First-principles data

Formula, Symmetry, Functional, net spin moment [μB/atom]
NaLi3Mn2Br4Cl4, Pm, HSE06, 0.71